DFT results

Within optB86b-vdW on r2SCAN geometries, dissolved Pt in Ti5Si3 in P63/mcm (rich limits set by the pure elements or spontaneous vacancies, ignoring other compounds) (remark: not checked against measurements; a lower electronic state may exist) is found to have an equilibrium Ea for interstitial diffusion from the ground-state site, Ti-rich of 2.17 eV and an equilibrium Ea for interstitial diffusion from the ground-state site, Si-rich of 1.42 eV.
wurtzite AlN with Mg on 8.33% of the cation sites and Hf on 8.33% of the cation sites ((0001) film at +1% biaxial strain, one quasi-random Al40Mg4Hf4N48 cell) was studied in GGA-PBEsol (remark: not checked against measurements), where its basal-plane static dielectric constant at fixed strain equals 9.01 and its κ33 (static, fixed strain) equals 11.98.
Within GGA-PBEsol, the step running along the [1-10] direction on the (110) facet of WSi2 (C11b structure, unreconstructed, one layer high, from the vicinal (2 2 -1) surface with terraces 15.6 Å wide, second lowest-energy edge termination in PBEsol at midway chemical potentials, whose least coordinated atom is Si with 5 neighbours, stoichiometric, mean over the W atoms with 8 neighbours within 3.13 Å) is found to have an atomic shift from the bulk-truncated position perpendicular to the vicinal plane (positive toward the vacuum) of -0.13 angstrom, a mean bond strain with respect to the bulk crystal of -1.4 % and a centre of the occupied d band (εd − EF) of -2.39 eV.
Nickel substituting for silicon in 4H-SiC (in its lowest form at each charge) was studied in HSE (remark: not checked against measurements), where its relaxation volume for q = -1, EF at the VBM equals 3.1 Å³, its relaxation volume for q = -1, EF at the CBM equals 2.7 Å³, its sensitivity of the defect formation energy to biaxial tensile strain in the (001) plane, charge state -1, electron chemical potential at the VBM equals -45 meV/% and its rate of change of formation energy with axial tensile strain, stress applied along [100] only, charge -1, electron chemical potential at the valence band maximum equals -18 meV/%.
Within r²SCAN, the full 60° dislocation in GaAs in F-43m, No. 216 (Burgers vector 1/2⟨110⟩, line along ⟨110⟩, glide plane (111), core structure: Ga core: glide set, with a 5/7 ring and a single period; As core: glide set, with a 5/7 ring and its core atoms paired along the line, dipole array with cores 20 Å apart) (remark: the same calculation in HSE06 missed its lab check) is found to have an E_HOMO − E_VBM(bulk) over both dislocation cores, with bulk Eg = 0.96 eV of 0.30 eV and a lowest unoccupied state above the bulk valence band maximum, over both dislocation cores, for a bulk band gap of 0.96 eV of 0.69 eV.
Within r2SCAN ΔSCF, an O atom (neighbours Ga at 1.85 Å (which has 4 O), In at 2.12 Å (5 O), In at 2.15 Å (5 O); 3.63 Å from the defect) at an O vacancy holding two H (charge 0; as two H on metals; the missing O was bonded to 3 In and 1 Ga; nearest metals Ga at 1.7 Å, In at 2.1 Å, In at 2.3 Å, In at 2.6 Å and Zn at 3.4 Å) in non-crystalline InGaZnO4 (remark: not checked against measurements; a learned potential made the glass) is found to have an O 1s XPS binding energy shift vs. the mean over O atoms in the defect-free film of -0.13 eV.
Si_2O≡Si dangling bond near the interface in Si(001)/SiO2/HfO2 (0.5 Å into the Si from interface 4, the lower (001) face of Si against SiO2, total charge 0, reaction: Si-H + HCl → Si-Cl + H2) was studied in HISS (remark: one path at one site in one model; not checked against measurements), where its forward activation energy equals 1.24 eV, its activation energy of the reverse reaction equals 1.49 eV and its energy change of the reaction (products minus reactants) equals -0.26 eV.
The B–vacancy complex in Co in P63/mmc, No. 194 (ferromagnetic, B next to 12 Co) was studied in PBEsol on rescaled RPBE geometries (remark: not checked against measurements), where its vacancy trapping energy of interstitial boron neglecting zero-point energy (positive when trapping is favorable) equals 2.05 eV and its ZPE-corrected binding energy Eb between interstitial B and the vacancy (RPBE ZPE, positive when binding is favourable) equals 2.15 eV.
Within transition-state theory with Eckart tunneling on PBE0-D3(BJ)//ωB97X-D3(BJ), the gas-phase ligand-exchange reaction MoBr4 + AlH3 → MoHBr3 + AlH2Br (remark: not checked against measurements; in ωB97M-V at 300 °C it's limited by collisions, so only an upper bound; part of the path wasn't followed, so the barrier may be higher; overstated, as the saddle lies below the reactants) is found to have a log10 of the high-pressure-limit rate constant (cm³ molecule⁻¹ s⁻¹) at 100 °C of -9.4, a log10 of the high-pressure-limit rate constant (cm³ molecule⁻¹ s⁻¹) at 200 °C of -9.3, a log10 of the high-pressure-limit rate constant (cm³ molecule⁻¹ s⁻¹) at 300 °C of -9.3 and a log10 of the high-pressure-limit rate constant (cm³ molecule⁻¹ s⁻¹) at 400 °C of -9.3.
the conversion of adsorbed Al(C2H5)3F and adsorbed IrF5 into adsorbed Al(C2H5)2F and adsorbed Ir(C2H5)F5 on Al/Ir-terminated IrAl(110) was studied in optB88-vdW//rev-vdW-DF2 (remark: this method puts whole depositions too far uphill; a bond is so stretched that an adsorbate may be little more than its pieces), where its reaction energy relative to isolated adsorbed species, without coadsorbate interactions equals 0.34 eV.
Within ωB97M-V//r2SCAN+rVV10, trisilylamine adsorbed on amorphous HfO2 with 6.7 OH per nm² (coverage 0.84 per nm², intact) (remark: not checked against measurements; one small patch, and a learned potential made the glass) is found to have a binding energy to the surface (negative if bound) of -0.95 eV.
the gas-phase ion-pair formation e⁻ + BiMe3 → BiMe2⁺ + CH3⁻ + e⁻ was studied in PBE0-D3(BJ)//ωB97X-D3(BJ) (remark: not checked against measurements), where its 0 K thermochemical threshold energy equals 9.38 eV.
CH2C(O)CHC(CH)O* → CH2C(O)CHC(C)O* + H* on Mo(111) was studied in optB88-vdW//rev-vdW-DF2 (remark: the same calculation in rev-vdW-DF2 missed its lab check), where its activation energy from the adsorbed reactant equals 0.46 eV.
Aniline adsorbed on Cl-capped silicon (100)-(2×1) surface, one Cl on each atom of the dimers (1.18 nm² cell) was studied in r2SCAN+rVV10, where its minimum C(molecule)–Cl(surface) distance equals 3.28 angstrom.
Within r²SCAN, Si on a Ni site at the Σ5 (310)[001] symmetric tilt grain boundary of CaF2-type NiSi2 (substituting on the most compressed Ni site, one antisite atom per 0.92 nm²) (remark: not checked against measurements) is found to have a bulk-to-segregation-site energy difference for the solute, substitutional in bulk NiSi2 as reference (negative = exothermic segregation) of -0.13 eV.
Within r2SCAN ΔSCF on r2SCAN+rVV10 geometries, an O atom (in CH3O; bonded to C, and to Si of the surface) of reacted MeOH (split into CH3O (on Si) and H (on N)) on bare β-Si3N4(0001) (coverage 0.67 per nm²) (remark: its lab check passed, but had no case like this; the surface is metastable, as it has a lower form; other products may be lower) is found to have an O 1s core-electron binding energy (CEBE) from the adsorbate-free substrate's vacuum level on a scale anchored to one measured line of 537.31 eV.
An O atom (bonded to 2 Si at 1.62 to 1.64 Å with an angle of 133°; 3.4 Å from the defect's centre; 3.0 Å into the amorphous SiO2 from the interface) at an O vacancy (charge 0; 0.7 Å into the amorphous SiO2 from the interface) in a stack of SiO2 on (001)-oriented Si0.75Ge0.25 strained to match the silicon lattice was studied in HSE06 ΔSCF (remark: atoms' shifts narrowly missed their lab check; one small model of the interface; the alloy is an ordered stand-in), where its O 1s core-level shift relative to the same atom in the defect-free structure equals 0.02 eV.
Within r²SCAN, Co migration by the vacancy mechanism in Mo2C in Pbcn (on Mo's site, paired with a vacancy of Mo, axes a < c < b) is found to have a QB(Co, TS) from Bader charge analysis of 0.25 e, a μ(Co) at the transition state of 0.96 μB, a saddle-point relaxation volume of -10.2 Å³, a minimum Co-C distance at the transition state of 1.91 angstrom and a minimum Co-Mo distance at the transition state of 2.45 angstrom.
Within PBE0-D3(BJ)/SMD//B3LYP-D4, water attack on SiH2(GeH3)–H (molecular model of SiGe) with Si–H bond scission in the aqueous phase (3 further explicit waters, in pure water, direct path with no adduct) (remark: this method missed its lab check) is found to have a G_rel of the reactant complex (RC) at 25 °C, with the infinitely separated reactants set to zero of 21.5 kJ mol⁻¹, a relative Gibbs free energy of the TS for Si–O formation, Si–H cleavage and 4 H transfers at 25 °C (separated reactants = 0) of 120.0 kJ mol⁻¹ and a relative Gibbs energy of the post-reaction complex (25 °C, separated reactants as zero) of -28.6 kJ mol⁻¹.
interstitial H near the Ge(001)/GeO2 interface (0.8 Å into the amorphous GeO2 from interface 1, bonded to 1 O at charge +1, bonded to 1 O at charge -1) was studied in HSE (remark: one site in one model; the H stays a proton, with its electrons on the stack's own atoms), where its net spin polarization N↑ − N↓ in charge state -1 equals 0.00 μB, its minimum bond length at the H atom (H–O bond), charge state -1 equals 1.005 angstrom and its IAO atomic charge of H for the defect in charge state -1 equals 0.32 e.
Within PBE0-D3(BJ)//ωB97X-D3(BJ), the gas-phase dissociative ionization e⁻ + SiMe2(NHMe) → SiMe2 + NHMe⁺ (rearranged) + 2 e⁻ (remark: not checked against measurements) is found to have a 0 K thermochemical threshold energy of 9.33 eV.
Within LAK + Boltzmann transport with a constant relaxation time, CaAu2 in Imma (r2SCAN structure, axes a < b < c) (remark: the same calculation in r2SCAN missed its lab check on Hall coefficients for a constant mean free path) is found to have a weak-field ordinary Hall coefficient at 295 K with the magnetic field along the a axis of -3.72 ×10⁻¹⁰ m³/C, a normal Hall coefficient at 295 K (low field along b, negative for n-type conduction) of -0.905 ×10⁻¹⁰ m³/C, a RH (ordinary, B → 0, B ∥ c, T = 295 K, negative if electron-like) of -2.36 ×10⁻¹⁰ m³/C and a direction-averaged ordinary low-field Hall coefficient RH at 295 K (negative for electrons) of -2.33 ×10⁻¹⁰ m³/C.
Within B2GP-PLYP-D3(BJ)//ωB97X-D3(BJ), the gas-phase dissociation BMe2(OH) → BMe2 + OH (remark: not checked against measurements) is found to have a BDE at 0 K of 6.33 eV.
a layer of adsorbed SiF on silicon-terminated TiSi2 (111) with the C54 structure (Strukturbericht) (1.36 nm² cell) was studied in optB88-vdW//rev-vdW-DF2 (remark: not checked against measurements; the surface itself rearranges), where its average formation energy per adsorbate at a coverage of 11.7 nm⁻², relative to gas-phase HF, SiH4 and H2 equals -1.21 eV.
Within r2SCAN+rVV10, a Cl atom (bonded to Ta; Cl-Ta 2.33 Å) of intact adsorbed TaCl5 on amorphous Al2O3 with 7.2 F per nm² (coverage 0.90 per nm²) (remark: one small patch, and a learned potential made the glass; the surface is metastable, as it has a lower form; a bond of the surface opens) is found to have a Δz above the uppermost heavy atom of the adsorbate-free surface of 1.2 angstrom.
the gas-phase reaction Zn(OtBu)2 → Zn(OH)(OtBu) + Me2C=CH2 was studied in ωB97M-V//PBE0-D3(BJ) (remark: not checked against measurements), where its 298 K reaction enthalpy equals 59.3 kJ mol⁻¹, its Gibbs free energy of reaction at 298 K and 1 bar equals 2 kJ mol⁻¹, its Gibbs free energy of reaction at 500 K and 1 bar equals -39 kJ mol⁻¹ and its Gibbs free energy of reaction at 700 K and 1 bar equals -80 kJ mol⁻¹.
Within harmonic transition-state theory on r2SCAN+rVV10//rev-vdW-DF2, WCl5* → WCl4* + Cl* on W(110) (remark: the same calculation in rev-vdW-DF2 missed its lab check on barriers; it probably has a faster way to split) is found to have a lg(k_fwd/s⁻¹) at 200 °C of 12.1, a lg(k_fwd/s⁻¹) at 300 °C of 12.2, a lg(k_fwd/s⁻¹) at 400 °C of 12.3, a log10 of the site-normalized backward rate constant in s⁻¹ at unit coverages, 300 °C of 4.0 and a log10 of the reactive sticking coefficient at 300 °C of 0.0.
Within B2GP-PLYP-D3(BJ)//ωB97X-D3(BJ), the gas-phase dissociative ionization e⁻ + NiCl2(cod) → NiCl2⁺ + cod + 2 e⁻ (cod: 1,5-cyclooctadiene) (remark: not checked against measurements; a ground state's spin is unsure) is found to have a 0 K thermochemical threshold energy of 12.73 eV.
the gas-phase dissociation SnMe2(OH)2⁺ → SnMe(OH)2 + CH3⁺ was studied in ωB97M-V//ωB97X-D3(BJ) (remark: not checked against measurements), where its D(0 K) equals 3.08 eV.
Within LAK on r2SCAN geometries, an O atom (bonded to 3 In; 2.83 Å from the defect) at an O vacancy (charge +2; the missing O was bonded to 3 In; nearest metals In at 2.3 Å, In at 2.3 Å, In at 2.5 Å, In at 3.1 Å and In at 3.2 Å) in amorphous In-Ga-Zn oxide (In:Ga:Zn = 10:1:1) (remark: such values missed their lab check; a learned potential made the glass) is found to have a ¹⁷O QCC (C_Q) of 4.50 MHz.
cation-anion co-doped ZrO2 (Y on 6.25% of metal sites, F on 3.12% of anion sites) in the antipolar orthorhombic Pbca phase (stress-free, one quasi-random Zr30Y2O62F2 cell) was studied in r2SCAN+rVV10, where its effective coordination number of F equals 3.0 and its d_mean(F), bond length equals 2.225 angstrom.
the gas-phase oxidative addition WCp2 + SiH2Cl2 → WH(SiHCl2)Cp2 was studied in PW6B95-D3(BJ)//ωB97X-D3(BJ) (remark: the same calculation in ωB97M-V missed its lab check on transition metals' reaction enthalpies; strong spin-orbit coupling is left out), where its ΔHr(T = 298 K) equals -240.0 kJ mol⁻¹.